DFT results

NiCuAl4 (P-3m1), (10-10) surface, 9.8 Å film by HSE03 => DOS near EF (about ±0.2 eV) 0.289 states/eV per atom
Cu2 Si1 (101̄0) (P6̄2m), 21.9 Å film by PET-MAD-S 1.6 (machine-learned potential) => surface energy per unit area 1.24 J/m^2
Br1 Cl5 Rb2 Ru1 (I4mm) by GGA-PBEsol => mean atomic volume 27.1 Å³ per atom
RuO2 (P42/mnm), Mn substituting for Ru, 1 in 8 by WC => DOS near EF (about ±0.4 eV) 0.663 states/eV per atom, spin polarisation near the Fermi level 3.65 %, maximum site-projected spin moment 2.424 μ_B
In1 Mg1 Zn1 (112̄0) (P6̄m2), 11.6 Å film by r²SCAN => mean NN distance 2.836 Å, geometric slab thickness excluding atomic radii 9.918 Å, separation of the closest pair of atoms 2.678 Å
Cl1 O2 Sb1 Sr1 (100) (Cmcm), 8.5 Å film by vdW-DF2 (remark: doubtful: it includes the strain energy of another functional's geometry) => surface energy per unit area 0.94 J/m^2
KCO₂H (010) (Cmcm), 10.2 Å film by r²SCAN => VBM depth below vacuum 6.52 eV
Pt1 S6 Zr2 (C2/m) by LDA => average electron effective mass 0.96 m₀
As1 S2 Sb2 (C2/m) by LDA => theoretical E_gap (HOMO-LUMO) 0.093 eV
AuCrTe2 (R-3m), (11-20) surface, 9.9 Å film by r²SCAN => magnetic moment 0.76 μ_B/atom
Fe5 Mn1 (P1) by r²SCAN => DOS near EF (about ±0.4 eV) 1.180 states/eV per atom
Ru1 V3 (110) (Fm3̄m), 6.3 Å film by r²SCAN => mean NN distance 2.521 Å, geometric slab thickness excluding atomic radii 4.231 Å, separation of the closest pair of atoms 2.483 Å
Sn5GeSi5C (Cm) by PET-OMat-S (machine-learned potential) => Voigt–Reuss–Hill shear modulus 34.20 GPa, E_Hill 86.24 GPa, maximum zone-centre vibrational frequency of the computational cell 489.5 cm⁻¹, enthalpy of mixing ΔH_mix from the Cm end members Sn₆Si₅C and Ge₆Si₅C 22.24 meV atom⁻¹, Poisson's ratio (Voigt–Reuss–Hill average) 0.261, theoretical Vickers hardness (Hv, empirical model) 5.165 GPa
Ge1 La1 N1 Pd1 (P4/nmm) by r2SCAN+SOC => DOS near EF (about ±0.2 eV) 0.395 states/eV per atom
Ag1 Ba1 La1 S3 (Cmcm), Bi substitutional on S (BiS) (5-fold site), 1 in 18 by r2SCAN+D3(BJ)-ATM (remark: doubtful) => theoretical maximum gap around the Fermi energy 0.787 eV, theoretical E_gap (HOMO-LUMO) 0.000 eV
Si5 Sn2 (C2/m), P substitutional on Si (PSi) (site 2 of 5), 1 in 30 by r²SCAN (remark: doubtful) => net magnetic moment of the simulation cell (spin only) 0.250 μ_B, maximum site-projected spin moment 0.025 μ_B
AmP (Fm-3m), (110) surface, 8.0 Å film by HSEsol => WF 3.32 eV
As1 Mg1 Pt1 (F4̄3m), neutral Mg vacancy defect (VMg), 48-atom cell by r²SCAN => average outward displacement of the defect's nearest neighbors -0.800 Å, max. displacement of host atoms 0.800 Å
Ru5 Y1 Zr4 (110) (P4/mmm), 9.2 Å film by GGA-PBEsol => surface energy per unit area 2.25 J/m^2
Ni2 Pd1 Pt1 (R3̄m) by r²SCAN => DOS near EF (about ±0.2 eV) 0.974 states/eV per atom, spin polarisation near the Fermi level -39.11 %, maximum site-projected spin moment 0.983 μ_B
C2 N2 S1 Sc8 Se3 (C2/m) by GGA-PBEsol => DOS near EF (about ±0.4 eV) 0.269 states/eV per atom, enthalpy of mixing ΔH_mix from the P2/m end members Sc₄CNSe₂ and Sc₄CNS₂ 7.282 meV atom⁻¹
Ag3 Au1 In4 Nb4 (Imm2) by HSE => DOS near EF (about ±0.4 eV) 0.576 states/eV per atom, enthalpy of mixing ΔH_mix from the P63/mmc end members NbAuIn and NbAgIn -1.595 meV atom⁻¹
As1 Hg1 Sb1 (P3m1), Ga substitutional on Sb (GaSb), 1 in 9 by GGA-PBEsol => substitutional energy -0.15 eV
Al2 Co8 Nb1 Ta1 (P3m1), neutral Co antisite on the Al site (CoAl) (next to 3 Al, 12 Co and 1 Nb), 36-atom cell, from the pure elements by MACE-MPA-0 (machine-learned potential) => formation energy E_f 0.90 eV
Al8 Ir1 Ni2 Rh4 Ru1 (Imm2) by GGA-PBEsol => mean atomic volume 12.9 Å³ per atom
B1 Ti2 (C2/m) by optB88-vdW (remark: doubtful: it includes the strain energy of another functional's geometry) => ΔHf -0.52 eV per atom
C4 Ti7 Zr1 (Pm), neutral C vacancy defect (VC) (site 2 of 3), 36-atom cell by r²SCAN => DOS near EF (about ±0.4 eV) 0.685 states/eV per atom
Sr2PtNi3Ge4 (P-4m2) by rev-vdW-DF2 => DOS near EF (about ±0.4 eV) 0.580 states/eV per atom
Y2NiF8 (C2/m), (001) surface, 8.6 Å film by GGA-PBEsol => VBM depth below vacuum 5.30 eV
C1 F1 La1 N2 (100) (Cmcm), 5.8 Å film by r²SCAN => mean NN distance 1.681 Å, geometric slab thickness excluding atomic radii 3.984 Å, separation of the closest pair of atoms 1.219 Å
LaSe2 (Pma2), Sb substituting for Se (site 4 of 4), 1 in 16 by TASK (remark: doubtful) => net magnetic moment of the simulation cell (spin only) 0.332 μ_B, maximum site-projected spin moment 0.051 μ_B
Se1 Te1 Zn2 (Cm), Bi substitutional on Te (BiTe) (site 2 of 3), 1 in 9 by HSE (remark: doubtful: it includes the strain energy of another functional's geometry) => substitutional energy 2.43 eV